DFT results

Q: What does LAK on r2SCAN geometries give for an O atom (neighbours Ga at 1.85 Å (which has 4 O), Ga at 1.85 Å (4 O), Ga at 1.92 Å (3 O); 3.68 Å from the defect) at an O vacancy holding one H (charge 0; as H on metal; the missing O was bonded to 3 Ga; nearest metals Ga at 1.8 Å, Ga at 2.3 Å, Ga at 2.8 Å, Ga at 3.1 Å and Ga at 3.6 Å) in amorphous Ga₂O₃ (a-Ga₂O₃) (remark: a learned potential made the glass; this form is never the stable one in HSE06)?
A: The spin-up minus spin-down s-electron count in the atomic PAW sphere is 0.018 electrons and the p-projected spin density integrated over the atomic PAW sphere is 0.053 electrons.